DFT results

HSE03 gives Cd2 Hg2 Mg1 S2 Te3 [Cm, No. 8] (remark: doubtful: it includes the strain energy of another functional's geometry) a mixing energy relative to Cd$_3$Hg$_2$S$_2$Te$_3$ and Mg$_3$Hg$_2$S$_2$Te$_3$ in the Cm structure of -21.95 meV per atom.